At the r2SCAN+rVV10 level, stannite-type Cu2ZnSnS4 shows a ρ of 4.66 g cm⁻³, an E_hull (compound itself excluded from the hull) of 6 meV atom⁻¹ and a cohesive energy per atom of 3.79 eV atom⁻¹. In experiments on it, the density is 4.567 g/cm³ (kesterite, powder, X-ray density, X-ray diffraction).